Calculated properties

removal of one neutral fluorine atom from gaseous MoF2Cl4⁻ to leave MoFCl4⁻
functional: ωB97M-V//ωB97X-D3(BJ)
remark: not checked against measurements; far from the other functionals
reaction energy for dissociation at 0 K: 3.63 eV

gas-phase dissociation SiH2(SMe)⁻ → SiH(SMe)⁻ + H
functional: ωB97M-V//ωB97X-D3(BJ)
remark: not checked against measurements
reaction energy for dissociation at 0 K: 3.24 eV

gas-phase dissociation HfCp2Me⁺ → HfCp2 + CH3⁺
functional: ωB97M-V//ωB97X-D3(BJ)
remark: not checked against measurements; a ground state's spin is unsure
reaction energy for dissociation at 0 K: 7.48 eV

the gas-phase dissociation SiCl2(AsH3)⁻ (in loosely held pieces) → SiCl(AsH3)⁻ (rearranged) + Cl
functional: ωB97M-V//ωB97X-D3(BJ)
remark: not checked against measurements
reaction energy for dissociation at 0 K: 2.18 eV